Calculated properties

α-quartz SiO₂ (P3₂21), Al dopant on a Si site, defect charge -1, C2 point symmetry
functional: PBEsol at r²SCAN's lattice
mean distance from Al to 4 O neighbours (for the defect's Al): 1.740 Å